Computed values

ScRb$_{3}$As$_{2}$ (space group Ibam, No. 72), elements: metals by r2SCAN → formation energy E$_{f}$ of the most favorable swap defect between two different elements 3.29 eV
Li2BaSi (space group Pmmn), elements: metals by r2SCAN+rVV10 → formation energy E$_{f}$ of the most favorable swap defect between two different elements 1.16 eV
L21 MnFe$_{2}$Si, elements: metals by r2SCAN → formation energy E$_{f}$ of the most favorable swap defect between two different elements -0.07 eV
W$_{7}$In$_{8}$Se$_{15}$S$_{7}$ (space group P3, No. 143) by r2SCAN → formation energy E$_{f}$ of the most favorable swap defect between two different elements 8.74 eV